Calculated properties

Rb4HfTe4 [I-42m], (110) surface, 20.9 Å film / hybrid DFT (HSE06) / surface energy: 0.18 J/m²
pyrite-type GeN2, Ge-site Mg (MgGe), 25% Mg / B1WC (remark: doubtful: the moment doesn't fit the electron count, so bands are partly filled on this k-mesh) / calculated widest gap near the Fermi level: 2.216 eV / calculated gap between filled and empty levels: 0.000 eV / net spin moment of the cell: 0.889 μB / largest spin moment on one atom: 0.106 μB